transition state in the aqueous cleavage of the In-O bond of In(OH)2(H2O)-OSn(OH)3 (a cluster model of an oxide of In, Ga, Zn or Sn, such as IGZO or ITO) by acid hydrolysis with H3O⁺, 3 further explicit waters, etchant at 1 mol/L, hydrolysis; at this point: In-O breaks; B3LYP-D4/C-PCM; length of the In–O bond to the leaving group: 2.963 angstrom; abs(ν_imag): 107 cm-1
gaseous In(OH)3⁻, doublet, anion of: trihydroxoindium; ωB97X-D3(BJ); In–O distance (center to ligand): 2.083 angstrom; θ(O–In–O): 105 degrees
the first intermediate in the aqueous cleavage of the In-O bond of In(OH)2(H2O)-OZn(OH)(H2O)2 (a cluster model of an oxide of In, Ga, Zn or Sn, such as IGZO or ITO) by HF, 3 further explicit waters, etchant at 1 mol/L, a path on which the metal first binds the new group; at this point: with the bond whole and a new group other than water on the metal; B3LYP-D4/C-PCM; length of the In–O bond to the leaving group: 2.171 angstrom; length of the new In-F bond: 2.068 angstrom; angle between the newly formed bond and the leaving-group bond: 170 degrees
gaseous In(O)Me⁺, doublet, cation of: methyloxoindium; ωB97X-D3(BJ); In–O distance: 1.944 angstrom; In–C distance: 2.077 angstrom; θ(C–In–O): 180 degrees